Simulation summary

We ran r2SCAN+rVV10 on monoclinic P21/c ZrO2 (clamped to the polar phase's (101) plane at -1% biaxial strain, in its own lowest orientation) (remark: the monoclinic phase is strongly distorted) and found that its effective number of nearest neighbors of Zr is 6.0, its mean bond distance of Zr to its bonded neighbours is 2.120 Å, its effective number of nearest neighbors of O is 3.1 and its mean bond distance of O to its bonded neighbours is 2.124 Å.
When antipolar orthorhombic (Pbca) HfO2 with Zr on 25% of the cation sites, with the dopants filling adjacent cation planes in turn, normal to the polar phase's b axis (stress-free, Hf24Zr8O64 cell) is calculated with r2SCAN+rVV10, the effective number of nearest neighbors of Zr is 6.8, the mean bond distance of Zr to its bonded neighbours is 2.147 Å, the effective number of nearest neighbors of Hf is 6.9, the mean bond distance of Hf to its bonded neighbours is 2.135 Å, the effective number of nearest neighbors of O is 3.5 and the mean bond distance of O to its bonded neighbours is 2.136 Å.
We ran r2SCAN+rVV10 on monoclinic (P21/c) ZrO2 with S on 6.25% of the anion sites (stress-free, Zr32O60S4 cell) and found that its effective number of nearest neighbors of Zr is 6.5, its mean bond distance of Zr to its bonded neighbours is 2.159 Å, its effective number of nearest neighbors of O is 3.4, its mean bond distance of O to its bonded neighbours is 2.152 Å, its effective number of nearest neighbors of S is 3.8 and its mean bond distance of S to its bonded neighbours is 2.592 Å.
We ran r2SCAN+rVV10 on the perovskite modification of CaZrO3 ((001) film at -2% biaxial strain, space group P21/m) (remark: not checked against measurements) and found that its effective number of neighbours coordinating zirconium is 6, its largest zirconium shift from the ideal position is 0.00 Å and its largest oxygen shift from the ideal position is 0.68 Å.
When Zr-doped monoclinic (P21/c) HfO2 with 75% of the cation sites substituted, the dopants filling adjacent cation planes in turn, normal to the polar phase's c axis (stress-free, Zr24Hf8O64 cell) is calculated with r2SCAN+rVV10, the effective number of nearest neighbors of Zr is 6.7, the mean bond distance of Zr to its bonded neighbours is 2.141 Å, the effective number of nearest neighbors of Hf is 6.7, the mean bond distance of Hf to its bonded neighbours is 2.129 Å, the effective number of nearest neighbors of O is 3.4 and the mean bond distance of O to its bonded neighbours is 2.139 Å.
When Pca2₁ ZrO2 with an uncompensated oxygen-vacancy concentration of 4.69% of the O sublattice (stress-free, Zr32O61 cell) is calculated with r2SCAN+rVV10, the effective number of nearest neighbors of Zr is 6.4, the mean bond distance of Zr to its bonded neighbours is 2.142 Å, the effective number of nearest neighbors of O is 3.4 and the mean bond distance of O to its bonded neighbours is 2.141 Å.
We ran r2SCAN+rVV10 on nitrogen-doped t-ZrO2 (P42/nmc), anion-site dopant fraction 3.12%, compensating oxygen-vacancy fraction 1.56% of O sites (clamped to the polar phase's (001) plane at 0% biaxial strain, in its own lowest orientation, Zr32O61N2 cell) and found that its effective number of nearest neighbors of Zr is 6.4, its mean bond distance of Zr to its bonded neighbours is 2.151 Å, its effective number of nearest neighbors of O is 3.3, its mean bond distance of O to its bonded neighbours is 2.150 Å, its effective number of nearest neighbors of N is 3.8 and its mean bond distance of N to its bonded neighbours is 2.166 Å.
When SrTiO3 (perovskite, 4 f.u. cell, 1 Zr in place of Ti) ((001) film at -3% biaxial strain, space group P4) is calculated with r2SCAN+rVV10 (remark: not checked against measurements; for one orientation of the dopants), the effective number of neighbours coordinating zirconium is 5.9, the largest zirconium shift from the ideal position is 0.04 Å, the average Ti–ligand bond length is 1.926 Å, the shortest Ti–X bond (X = any bonded atom) is 1.842 Å, the effective number of neighbours coordinating titanium is 5.6 and the largest titanium shift from the ideal position is 0.18 Å.